Relaxed structures from a DFT study of the Sb vacancy at the Al core of the 30° Shockley partial in AlSb (F-43m)

They can include metastable forms and reference structures, such as a clean host or a free molecule. Learned potentials proposed many of the starting structures, and made any amorphous part.

The defect in the perfect supercell (Al288Sb287, charge -1), relaxed in r2SCAN:
575
Lattice="22.7057 -21.4071 0 22.7057 21.4071 0 0 0 17.4789" pbc="T T T"
Al 22.705 -21.399 0.005
Sb 22.711 -18.721 -0.001
Sb 17.665 -15.15 0.002
Sb 12.614 -11.592 0.003
Al 10.088 -7.132 0
Sb 32.868 -4.468 0.023
Sb 40.366 -4.445 0.039
Al 5.041 -3.564 0.003
Al 35.337 -3.484 0.046
Sb 27.768 -0.907 -0.001
Sb 42.888 -0.884 0.014
Sb 35.334 -0.826 0.041
Al 30.299 -0.037 0.001
Al 37.858 0.025 0.026
Sb 30.284 2.649 0.007
Sb 37.852 2.698 0.015
Al 25.233 3.562 0.004
Al 32.799 3.564 0.013
Al 40.372 3.582 0.008
Sb 25.227 6.239 0.006
Sb 32.796 6.242 0.01
Al 20.17 7.143 0
Al 27.752 7.126 0.009
Al 35.319 7.137 0.006
Sb 20.163 9.819 0.004
Sb 27.747 9.805 0.009
Al 22.688 10.704 0.01
Al 30.269 10.703 0.007
Sb 22.683 13.381 0.014
Sb 30.269 13.38 0.006
Al 17.618 14.291 0.026
Al 25.211 14.268 0.011
Sb 25.224 16.946 0.01
Al 20.179 17.846 0.023
Sb 15.09 13.424 0.053
Al 29.215 -7.151 2.04
Sb 31.558 -11.564 2.125
Al 26.525 -10.685 2.143
Al 34.084 -10.65 2.069
Sb 26.628 -8.011 2.119
Al 13.853 3.649 2.129
Sb 13.824 6.346 2.076
Al 8.835 7.172 2.146
Al 21.45 -17.827 2.184
Sb 21.456 -15.15 2.178
Sb 29.022 -15.147 2.159
Al 16.401 -14.262 2.187
Al 23.982 -14.256 2.168
Sb 16.402 -11.586 2.182
Sb 23.994 -11.578 2.162
Al 11.349 -10.701 2.188
Al 18.927 -10.694 2.176
Sb 11.352 -8.024 2.186
Sb 18.938 -8.017 2.174
Sb 34.11 -7.985 2.171
Al 13.878 -7.129 2.18
Al 21.468 -7.131 2.167
Sb 6.304 -4.457 2.187
Sb 13.879 -4.452 2.176
Sb 21.46 -4.454 2.173
Sb 29.059 -4.477 2.165
Sb 36.59 -4.448 2.222
Al 8.828 -3.56 2.18
Al 16.403 -3.557 2.173
Al 23.99 -3.571 2.171
Al 31.58 -3.593 2.197
Al 39.102 -3.556 2.224
Sb 1.261 -0.889 2.189
Sb 8.831 -0.882 2.174
Sb 16.399 -0.879 2.167
Sb 23.978 -0.893 2.18
Sb 31.557 -0.909 2.197
Sb 39.112 -0.879 2.21
Al 3.783 0.007 2.182
Al 11.353 0.02 2.167
Al 18.925 0.011 2.174
Al 26.507 -0.011 2.183
Al 34.063 0.021 2.222
Al 41.632 0.01 2.201
Sb 3.788 2.684 2.175
Sb 11.35 2.699 2.156
Sb 18.918 2.687 2.172
Sb 26.496 2.667 2.189
Sb 34.059 2.694 2.209
Sb 41.633 2.687 2.192
Al 29.023 3.55 2.193
Al 6.31 3.584 2.167
Al 21.445 3.571 2.182
Al 36.584 3.577 2.2
Sb 21.437 6.248 2.184
Sb 29.014 6.231 2.195
Sb 36.583 6.254 2.193
Al 23.962 7.134 2.192
Al 31.534 7.133 2.195
Al 16.369 7.169 2.164
Sb 16.348 9.841 2.15
Sb 23.957 9.811 2.194
Sb 31.531 9.811 2.193
Al 18.882 10.714 2.179
Al 26.483 10.697 2.196
Sb 18.894 13.389 2.208
Sb 26.479 13.376 2.196
Al 21.421 14.271 2.203
Al 29.003 14.272 2.191
Sb 21.441 16.949 2.205
Al 23.963 17.84 2.196
Al 36.627 -7.136 2.289
Al 27.758 -14.261 4.345
Sb 27.767 -11.587 4.335
Al 22.724 -10.694 4.345
Al 30.297 -10.699 4.318
Sb 22.762 -8.018 4.336
Sb 30.311 -8.025 4.324
Al 25.309 -7.141 4.308
Al 15.131 0.032 4.34
Sb 15.119 2.715 4.316
Al 10.089 3.585 4.344
Sb 10.091 6.258 4.33
Sb 17.64 6.262 4.348
Al 12.612 7.164 4.316
Sb 12.607 9.835 4.279
Sb 22.708 -18.725 4.369
Al 25.231 -17.832 4.361
Sb 17.665 -15.154 4.37
Sb 25.234 -15.156 4.354
Al 20.189 -14.261 4.362
Sb 12.613 -11.589 4.373
Sb 20.195 -11.584 4.357
Al 15.137 -10.696 4.367
Sb 15.145 -8.019 4.364
Al 10.085 -7.133 4.371
Al 17.672 -7.126 4.359
Al 32.827 -7.124 4.353
Sb 10.09 -4.455 4.365
Sb 25.257 -4.465 4.353
Sb 32.817 -4.454 4.405
Sb 40.369 -4.453 4.404
Sb 17.669 -4.448 4.358
Al 5.04 -3.566 4.373
Al 12.614 -3.558 4.359
Al 20.197 -3.561 4.359
Al 27.787 -3.59 4.353
Al 35.339 -3.563 4.405
Sb 5.043 -0.889 4.367
Sb 12.613 -0.88 4.351
Sb 20.188 -0.883 4.361
Sb 27.769 -0.909 4.367
Sb 35.327 -0.885 4.4
Sb 42.891 -0.887 4.385
Al 0.001 0.005 4.376
Al 7.566 0.007 4.359
Al 22.717 -0.001 4.367
Al 30.293 -0.019 4.383
Al 37.847 0.008 4.393
Sb 7.568 2.683 4.352
Sb 22.707 2.677 4.37
Sb 30.282 2.661 4.384
Sb 37.846 2.685 4.385
Al 17.65 3.586 4.353
Al 25.235 3.561 4.376
Al 32.798 3.572 4.393
Al 40.369 3.576 4.377
Sb 25.224 6.239 4.379
Sb 32.795 6.249 4.385
Al 20.167 7.145 4.365
Al 27.752 7.12 4.385
Al 35.319 7.141 4.378
Sb 20.158 9.821 4.365
Sb 27.745 9.801 4.383
Al 15.131 10.711 4.368
Al 22.686 10.703 4.376
Al 30.267 10.701 4.379
Sb 22.688 13.38 4.39
Sb 30.264 13.379 4.379
Al 17.672 14.278 4.419
Al 25.214 14.268 4.383
Sb 25.223 16.946 4.381
Al 20.182 17.843 4.393
Sb 15.163 13.384 4.466
Sb 21.444 -15.159 6.548
Sb 29.012 -15.162 6.53
Al 23.968 -14.268 6.539
Sb 16.401 -11.588 6.549
Sb 23.973 -11.592 6.533
Sb 31.536 -11.597 6.511
Al 18.926 -10.695 6.54
Al 26.501 -10.706 6.521
Sb 18.947 -8.017 6.537
Sb 26.51 -8.03 6.526
Al 13.879 -7.129 6.549
Al 21.482 -7.133 6.526
Al 29.035 -7.146 6.512
Sb 13.879 -4.451 6.544
Sb 21.464 -4.456 6.542
Al 23.995 -3.577 6.545
Al 16.401 -3.549 6.539
Sb 8.827 -0.891 6.544
Sb 16.393 -0.868 6.531
Al 11.35 0.007 6.538
Al 18.922 0.014 6.544
Sb 3.782 2.677 6.546
Sb 11.349 2.681 6.528
Sb 18.911 2.692 6.544
Al 6.305 3.571 6.538
Al 13.873 3.576 6.521
Sb 13.871 6.246 6.502
Al 8.831 7.138 6.518
Al 16.391 7.143 6.546
Al 11.353 10.704 6.478
Al 21.443 -17.837 6.554
Al 16.399 -14.266 6.555
Al 11.349 -10.701 6.559
Sb 11.353 -8.024 6.555
Sb 34.064 -8.031 6.554
Al 36.581 -7.136 6.631
Sb 6.3 -4.461 6.558
Sb 29.031 -4.471 6.553
Sb 36.583 -4.459 6.598
Al 8.825 -3.567 6.551
Al 31.554 -3.583 6.595
Al 39.103 -3.57 6.59
Sb 1.258 -0.893 6.561
Sb 23.982 -0.899 6.551
Sb 31.547 -0.907 6.58
Sb 39.103 -0.891 6.578
Al 3.78 0.001 6.553
Al 26.511 -0.019 6.559
Al 34.066 -0.007 6.587
Al 41.624 0.001 6.569
Sb 26.497 2.661 6.562
Sb 34.06 2.672 6.575
Sb 41.626 2.678 6.562
Al 29.027 3.535 6.581
Al 21.439 3.575 6.552
Al 36.581 3.569 6.57
Sb 29.016 6.22 6.572
Sb 36.582 6.247 6.562
Sb 21.428 6.253 6.556
Al 23.956 7.135 6.562
Al 31.533 7.132 6.571
Sb 16.391 9.816 6.555
Sb 23.947 9.813 6.567
Sb 31.531 9.81 6.565
Al 18.911 10.707 6.564
Al 26.475 10.698 6.566
Sb 18.918 13.382 6.607
Sb 26.467 13.376 6.576
Al 21.435 14.27 6.587
Al 28.994 14.269 6.565
Sb 21.438 16.947 6.579
Al 23.959 17.838 6.568
Sb 12.619 9.785 8.643
Sb 22.699 -18.735 8.74
Al 25.222 -17.842 8.731
Sb 17.657 -15.163 8.74
Sb 25.223 -15.167 8.724
Al 20.179 -14.27 8.732
Al 27.746 -14.276 8.715
Sb 12.614 -11.595 8.743
Sb 20.179 -11.592 8.726
Sb 27.748 -11.603 8.707
Al 15.139 -10.699 8.736
Al 22.703 -10.703 8.715
Al 30.276 -10.721 8.703
Sb 15.149 -8.021 8.731
Sb 22.724 -8.026 8.723
Sb 30.276 -8.047 8.702
Al 10.087 -7.133 8.74
Al 17.677 -7.126 8.724
Al 25.255 -7.143 8.723
Sb 10.09 -4.457 8.736
Sb 25.253 -4.467 8.737
Sb 17.666 -4.447 8.724
Al 5.035 -3.572 8.745
Al 12.615 -3.561 8.73
Al 20.195 -3.564 8.727
Sb 5.039 -0.896 8.738
Sb 12.614 -0.885 8.724
Sb 20.186 -0.886 8.728
Al 7.563 -0.002 8.73
Al 15.136 0.016 8.724
Al 22.714 -0.003 8.734
Al 45.402 -0.004 8.746
Sb 7.564 2.672 8.722
Sb 15.129 2.692 8.718
Sb 22.704 2.675 8.736
Al 10.087 3.567 8.715
Al 17.652 3.586 8.734
Al 25.231 3.559 8.744
Al 40.36 3.566 8.747
Sb 10.085 6.238 8.704
Sb 25.223 6.238 8.745
Sb 17.642 6.263 8.745
Al 12.612 7.123 8.69
Al 20.168 7.146 8.747
Al 27.748 7.125 8.75
Al 35.318 7.133 8.749
Sb 27.743 9.804 8.749
Al 15.128 10.706 8.741
Al 30.265 10.703 8.748
Sb 30.267 13.38 8.746
Al 32.797 -7.166 8.756
Sb 32.808 -4.494 8.783
Sb 40.351 -4.466 8.778
Al 27.786 -3.59 8.753
Al 35.325 -3.589 8.791
Sb 27.768 -0.913 8.751
Sb 35.319 -0.908 8.773
Sb 42.88 -0.896 8.755
Al 30.308 -0.07 8.799
Al 37.837 -0.008 8.763
Sb 30.288 2.624 8.771
Sb 37.839 2.671 8.754
Al 32.799 3.552 8.763
Sb 32.796 6.234 8.753
Sb 20.158 9.823 8.762
Al 22.684 10.704 8.758
Sb 15.112 13.379 8.829
Sb 22.662 13.381 8.792
Al 17.633 14.263 8.792
Al 25.196 14.265 8.767
Sb 25.217 16.942 8.754
Al 20.166 17.834 8.763
Al 11.368 10.662 10.82
Al 21.434 -17.845 10.925
Sb 21.436 -15.168 10.918
Sb 29.003 -15.174 10.898
Al 16.394 -14.273 10.927
Al 23.959 -14.276 10.909
Sb 16.399 -11.594 10.921
Sb 23.951 -11.601 10.9
Sb 31.527 -11.607 10.886
Al 11.35 -10.702 10.927
Al 18.923 -10.699 10.915
Al 26.472 -10.714 10.886
Sb 34.035 -8.089 10.94
Sb 11.355 -8.024 10.923
Sb 18.935 -8.021 10.914
Sb 26.515 -8.04 10.91
Al 29.053 -7.168 10.911
Al 13.881 -7.13 10.917
Al 21.466 -7.135 10.914
Sb 6.302 -4.461 10.928
Sb 13.879 -4.453 10.915
Sb 21.456 -4.458 10.914
Sb 29.046 -4.496 10.941
Al 8.826 -3.566 10.921
Al 16.403 -3.557 10.912
Al 23.986 -3.575 10.921
Sb 1.249 -0.901 10.932
Sb 8.827 -0.89 10.916
Sb 16.397 -0.879 10.911
Sb 23.975 -0.897 10.921
Sb 39.092 -0.906 10.948
Al 3.773 -0.007 10.923
Al 11.351 0.006 10.909
Al 18.924 0.008 10.914
Al 26.504 -0.016 10.933
Al 41.612 -0.01 10.94
Sb 34.055 2.649 10.946
Sb 3.776 2.668 10.916
Sb 11.35 2.68 10.902
Sb 18.916 2.684 10.917
Sb 26.494 2.664 10.93
Sb 41.618 2.668 10.932
Al 29.021 3.548 10.939
Al 6.299 3.562 10.907
Al 13.868 3.59 10.905
Al 21.442 3.57 10.922
Al 36.575 3.554 10.941
Sb 21.435 6.247 10.928
Sb 29.013 6.229 10.934
Sb 36.578 6.235 10.933
Sb 13.856 6.267 10.901
Al 8.819 7.134 10.884
Al 23.961 7.132 10.932
Al 31.533 7.132 10.934
Al 16.375 7.17 10.931
Sb 23.954 9.809 10.938
Sb 31.532 9.81 10.931
Al 18.879 10.719 10.946
Al 26.479 10.697 10.936
Sb 26.479 13.374 10.941
Al 29.003 14.27 10.932
Al 23.947 17.829 10.939
Al 36.54 -7.178 11.041
Sb 36.559 -4.492 10.983
Al 39.072 -3.585 10.963
Sb 31.569 -1.025 10.987
Al 34.056 -0.036 10.965
Sb 16.353 9.849 10.96
Sb 18.807 13.393 11.033
Al 21.36 14.264 10.98
Sb 21.42 16.94 10.951
Al 31.62 -3.752 11.068
Sb 22.693 -18.744 13.109
Al 25.215 -17.852 13.101
Sb 17.655 -15.169 13.111
Sb 25.211 -15.18 13.094
Al 20.179 -14.272 13.104
Al 27.732 -14.294 13.082
Sb 12.613 -11.594 13.111
Sb 20.184 -11.594 13.1
Sb 27.695 -11.631 13.067
Al 15.137 -10.699 13.106
Al 22.71 -10.702 13.095
Al 30.201 -10.748 13.061
Sb 30.307 -8.091 13.084
Sb 15.143 -8.022 13.103
Sb 22.735 -8.026 13.1
Al 10.09 -7.133 13.109
Al 17.67 -7.129 13.1
Al 25.272 -7.145 13.106
Sb 10.091 -4.456 13.106
Sb 17.666 -4.451 13.098
Sb 25.25 -4.468 13.105
Al 5.037 -3.569 13.113
Al 12.615 -3.56 13.1
Al 20.193 -3.564 13.099
Al 27.783 -3.595 13.122
Sb 35.303 -0.954 13.143
Sb 5.04 -0.894 13.108
Sb 12.614 -0.884 13.096
Sb 20.186 -0.887 13.1
Sb 27.768 -0.914 13.115
Sb 42.869 -0.908 13.126
Al 7.563 0.002 13.101
Al 15.134 0.02 13.096
Al 22.713 -0.002 13.106
Al 30.3 -0.04 13.127
Al 37.819 -0.032 13.135
Sb 30.283 2.645 13.12
Sb 7.562 2.676 13.094
Sb 15.127 2.699 13.094
Sb 22.706 2.675 13.107
Sb 37.832 2.653 13.124
Al 10.085 3.571 13.084
Al 17.653 3.584 13.101
Al 25.232 3.561 13.114
Al 32.797 3.561 13.123
Al 40.353 3.558 13.117
Sb 10.078 6.241 13.069
Sb 25.226 6.239 13.116
Sb 32.795 6.24 13.118
Sb 17.645 6.26 13.107
Al 20.17 7.145 13.112
Al 27.751 7.126 13.119
Al 35.318 7.135 13.115
Al 12.582 7.17 13.083
Sb 12.556 9.842 13.055
Sb 20.158 9.82 13.123
Sb 27.747 9.804 13.119
Al 22.684 10.701 13.123
Al 30.269 10.702 13.116
Al 15.053 10.777 13.133
Sb 22.68 13.378 13.133
Sb 30.271 13.379 13.115
Al 25.207 14.267 13.123
Sb 25.219 16.943 13.121
Al 20.146 17.819 13.135
Al 22.687 21.393 13.117
Sb 32.873 -4.851 13.246
Sb 40.323 -4.478 13.152
Al 35.274 -3.651 13.185
Al 17.439 14.255 13.229
Al 32.98 -7.777 13.417
Sb 14.827 13.439 13.406
Al 33.82 -10.146 14.859
Sb 31.536 -11.566 15.21
Al 8.84 7.169 15.246
Al 21.439 -17.84 15.294
Sb 21.444 -15.162 15.289
Sb 29.02 -15.145 15.266
Al 16.398 -14.268 15.295
Al 23.968 -14.268 15.282
Sb 16.4 -11.59 15.291
Sb 23.972 -11.592 15.28
Al 11.351 -10.701 15.296
Al 18.925 -10.697 15.285
Al 26.499 -10.703 15.273
Sb 11.354 -8.024 15.294
Sb 18.936 -8.02 15.284
Sb 26.559 -8.029 15.286
Al 29.119 -7.179 15.293
Al 13.879 -7.13 15.288
Al 21.467 -7.134 15.283
Sb 6.304 -4.459 15.297
Sb 13.878 -4.453 15.286
Sb 21.457 -4.457 15.284
Sb 29.061 -4.493 15.292
Al 31.613 -3.653 15.292
Al 8.827 -3.563 15.291
Al 16.402 -3.556 15.283
Al 23.986 -3.573 15.288
Al 39.077 -3.589 15.342
Sb 31.561 -0.955 15.3
Sb 1.257 -0.893 15.3
Sb 8.829 -0.886 15.285
Sb 16.398 -0.878 15.28
Sb 23.977 -0.896 15.29
Sb 39.09 -0.905 15.321
Al 3.78 0.004 15.293
Al 11.351 0.013 15.28
Al 18.924 0.01 15.284
Al 26.505 -0.013 15.294
Al 34.062 -0.008 15.313
Al 41.611 -0.008 15.309
Sb 3.786 2.681 15.286
Sb 11.349 2.689 15.272
Sb 18.918 2.686 15.285
Sb 26.495 2.666 15.298
Sb 34.059 2.671 15.307
Sb 41.622 2.672 15.302
Al 29.022 3.549 15.303
Al 6.308 3.585 15.278
Al 13.863 3.608 15.276
Al 21.443 3.572 15.292
Al 36.58 3.566 15.305
Sb 21.436 6.248 15.295
Sb 29.015 6.23 15.303
Sb 36.581 6.245 15.3
Sb 13.852 6.289 15.264
Al 23.962 7.134 15.301
Al 31.534 7.133 15.303
Al 16.378 7.173 15.283
Sb 16.351 9.845 15.294
Sb 23.956 9.81 15.305
Sb 31.533 9.811 15.301
Al 18.88 10.71 15.306
Al 26.481 10.699 15.304
Sb 18.871 13.386 15.323
Sb 26.479 13.376 15.305
Al 21.403 14.27 15.311
Al 29.003 14.271 15.3
Sb 21.431 16.946 15.314
Al 23.956 17.837 15.305
Sb 36.554 -4.47 15.377
Al 35.969 -7.095 15.734
Al 33.456 -7.094 17.175
Sb 12.457 10.084 17.184
Sb 30.666 -7.968 17.34
Sb 27.804 -11.557 17.443
Al 30.337 -10.632 17.403
Sb 10.092 6.288 17.435
Al 12.555 7.348 17.358
Al 25.235 -17.823 17.47
Sb 25.248 -15.143 17.463
Al 20.188 -14.261 17.474
Al 27.775 -14.237 17.452
Sb 20.19 -11.585 17.47
Al 15.138 -10.698 17.476
Al 22.716 -10.696 17.464
Sb 15.143 -8.021 17.473
Sb 22.74 -8.021 17.465
Al 17.67 -7.128 17.469
Al 25.277 -7.143 17.458
Sb 10.091 -4.455 17.475
Sb 17.666 -4.451 17.467
Sb 25.257 -4.464 17.468
Al 12.615 -3.559 17.47
Al 20.193 -3.563 17.468
Al 27.791 -3.586 17.462
Sb 5.047 -0.886 17.476
Sb 12.614 -0.882 17.465
Sb 20.188 -0.886 17.469
Al 7.569 0.016 17.469
Al 15.134 0.022 17.463
Al 22.715 0 17.474
Sb 7.574 2.695 17.461
Sb 15.129 2.701 17.454
Sb 22.707 2.677 17.476
Al 10.096 3.606 17.451
Al 17.654 3.588 17.466
Sb 17.643 6.264 17.466
Al 15.042 10.758 17.455
